Simulation summary

When TaSiC2 [P3m1] (-1.2% uniaxial strain along [0001]) is calculated with SevenNet-l3i5 (machine-learned potential), the E(ε) − E(0) is 1.334 meV atom⁻¹ and the σ (uniaxial, tension positive) is -2.889 GPa.
We ran DFT-PBEsol on NbTaLi2O6 [No. 146] ((10-10) plane strained biaxially by +1.5%) and found that its E(ε) − E(0) is 1.838 meV atom⁻¹ and its mean biaxial stress (tension positive) is 2.068 GPa.
When SnGe [R-3m] (+3% biaxial strain in the (0001) plane) is calculated with DFT (LDA), the E(ε) − E(0) is 17.50 meV atom⁻¹ and the mean biaxial stress (tension positive) is 3.237 GPa.
When ordered CdSe0.5Te0.5 [No. 115] (+3% (001) biaxial strain, out-of-plane dimension fixed) is calculated with optB88-vdW, the E(ε) − E(0) is 15.03 meV atom⁻¹ and the mean biaxial stress (tension positive) is 2.277 GPa.